DFT results

DFT-r2SCAN predicts that MgCd3Zn2S6 (Cm) has a harmonic mean of the directional hole effective masses of 0.540 mₑ.
DFT-PBEsol gives Zn2InPN4 (Pmn21) (remark: doubtful) a harmonic mean of the directional hole effective masses of 0.962 mₑ.
DFT-PBEsol gives CaPb4TeSe4 (I4/m) (remark: doubtful) a harmonic mean of the directional hole effective masses of 0.234 mₑ.
r2SCAN+rVV10 predicts that Cs2Pt2NiSe4 (Fmmm) has a harmonic mean of the directional hole effective masses of 1.021 mₑ.
r2SCAN+rVV10 predicts that MgBe3Te4 (P-43m) has a harmonic mean of the directional hole effective masses of 0.348 mₑ and an enthalpy of mixing ΔH_mix from the F-43m end members BeTe and MgTe of 67.62 meV atom⁻¹.
DFT-r2SCAN gives K2YO6I (Fm-3m) (remark: doubtful) a harmonic mean of the directional hole effective masses of 1.826 mₑ.
DFT-PBEsol gives Sr4CaBi2O2 (P4/mmm) a harmonic mean of the directional hole effective masses of 0.151 mₑ, a VRH shear modulus G of 28.12 GPa, a VRH Young's modulus of 70.33 GPa, a C11 of 75.73 GPa, a C12 of 44.07 GPa and a C13 of 23.20 GPa.
TM gives SrPtTeO6 (P312) a harmonic mean of the directional hole effective masses of 3.203 mₑ.